A Na dopant on a Hf site (Na_Hf) in monoclinic hafnia (defect charge -3, C1 point symmetry) was studied in HSE06 at r2SCAN's lattice, where its average Na–O bond length over 3 bonds to the defect Na equals 2.226 Å.

Within HSE06 at r2SCAN's lattice, a Na dopant on an Al site (Na_Al) in α-aluminum oxide (space group No. 167) (defect charge -2, C3 point symmetry) is found to have an average Na–O bond length over 3 bonds to the defect Na of 2.030 Å.